1. gaseous PbH4, name: lead tetrahydride: ωB97M-V//ωB97X-D3(BJ) (remark: the ion is at best metastable) H(1s) character of the attached electron's orbital at the anion's equilibrium geometry 54 %, Pb(6p) character of the attached electron's orbital at the anion's equilibrium geometry 19 %, Pb(6s) character of the attached electron's orbital at the anion's equilibrium geometry 18 %, fraction of the relaxed anion's excess-electron orbital outside the occupied free-atom shells 9 %, RMS radius of the excess-electron orbital in the relaxed anion 2.4 Å
2. gaseous AlCl3(PH3), name: trichloro(phosphine)aluminium: ωB97M-V//ωB97X-D3(BJ) H(1s) character of the attached electron's orbital at the anion's equilibrium geometry 33 %, P(3p) character of the attached electron's orbital at the anion's equilibrium geometry 22 %, Al(3s) character of the attached electron's orbital at the anion's equilibrium geometry 12 %, Cl(3p) character of the attached electron's orbital at the anion's equilibrium geometry 10 %, Al(3p) character of the attached electron's orbital at the anion's equilibrium geometry 6 %, P(3s) character of the attached electron's orbital at the anion's equilibrium geometry 5 %
3. gaseous GaMe3(PH3), name: trimethyl(phosphine)gallium: ωB97M-V//ωB97X-D3(BJ) (remark: the ion is at best metastable) H(1s) character of the attached electron's orbital at the anion's equilibrium geometry 35 %, P(3p) character of the attached electron's orbital at the anion's equilibrium geometry 23 %, Ga(4p) character of the attached electron's orbital at the anion's equilibrium geometry 12 %, C(2p) character of the attached electron's orbital at the anion's equilibrium geometry 6 %, Ga(4s) character of the attached electron's orbital at the anion's equilibrium geometry 4 %, fraction of the relaxed anion's excess-electron orbital outside the occupied free-atom shells 14 %